{"compound": "Ba2ThS6", "space_group": "P42/nmc, #137", "method": "r2SCAN+rVV10 with independent particles and HSE06's gap", "IPA optical dielectric constant": 5.38, "spread of the absorption onset energy E_onset between polarisations [eV]": 0.32, "maximum theoretical power conversion efficiency (PCE) of a solar absorber layer 500 nm thick [%]": 6.7, "linear absorption coefficient at a wavelength of 589 nm [per μm]": 0.00}
{"compound": "bismuth oxyiodide (BiOI)", "space_group": "C2/m, #12", "system": "gap: HSE06, wavelength: 589, thickness: 500", "method": "r2SCAN+D4 with independent particles and HSE06's gap", "IPA optical dielectric constant": 6.32}
{"compound": "InBO2", "space_group": "R-3m, #166", "method": "r2SCAN with independent particles and HSE06's gap", "IPA optical dielectric constant": 6.40, "spread of the absorption onset energy E_onset between polarisations [eV]": 2.88, "maximum theoretical power conversion efficiency (PCE) of a solar absorber layer 500 nm thick [%]": 33.0}
{"compound": "Rb2Na2ZnP2", "space_group": "R-3m, #166", "system": "gap: HSE06, wavelength: 589, thickness: 500", "method": "r2SCAN with independent particles and HSE06's gap", "IPA optical dielectric constant": 5.13}
{"compound": "MgZn2P2", "space_group": "P-3m1, #164", "method": "an independent-particle absorption spectrum (r2SCAN, shifted to HSE06's gap)", "IPA optical dielectric constant": 10.14, "static birefringence Δn (IPA)": 0.030, "static refractive index in the independent-particle approximation": 3.18, "spread of the absorption onset energy E_onset between polarisations [eV]": 0.04, "calculated energy of the absorption threshold above the fundamental gap [eV]": 1.50}
{"compound": "ordered GeTe0.5Se0.5", "space_group": "R3m, #160", "method": "r2SCAN with independent particles and G0W0's gap", "IPA optical dielectric constant": 26.89, "spread of the absorption onset energy E_onset between polarisations [eV]": 0.13, "maximum theoretical power conversion efficiency (PCE) of a solar absorber layer 500 nm thick [%]": 23.1}
{"compound": "WTeO5", "space_group": "P21, #4", "system": "gap: HSE06, wavelength: 589, thickness: 500", "method": "r2SCAN+rVV10 with independent particles and HSE06's gap", "IPA optical dielectric constant": 4.73}
{"compound": "Zr2SnO5", "space_group": "P21/c", "method": "r2SCAN with independent particles and HSE06's gap", "IPA optical dielectric constant": 4.74, "Abbe coefficient": 15.5, "spread of the absorption onset energy E_onset between polarisations [eV]": 0.61, "maximum theoretical power conversion efficiency (PCE) of a solar absorber layer 500 nm thick [%]": 1.4, "linear absorption coefficient at a wavelength of 589 nm [per μm]": 0.00}